Simulation summary

1. NaMo2O4 (#11): r²SCAN+rVV10 compression modulus 109 GPa
2. KPdReO5 (#74): r2SCAN net spin moment 0.02 μ_B/atom
3. NiCr2S2Cl4 (#2): r2SCAN formation energy per atom -1.15 eV atom⁻¹
4. MnRhO3 (#33): r²SCAN+U mean atomic volume 10.1 Å³/atom
5. LiLa4CoO8 (#12): r²SCAN+U formation energy per atom -3.18 eV atom⁻¹
6. Hg2FeWO6 (#1): r²SCAN+U largest atom-resolved magnetic moment 3.95 μB, magnetisation μ0M 0.00 T, energy by which FM order is favored over the best competing order -8 meV per magnetic atom
7. BaAg2Hg2S4 (#125): r2SCAN formation energy per atom -0.70 eV atom⁻¹
8. Mg2AuIn2 (I4/mmm): PBE mean atomic volume 22.4 Å³/atom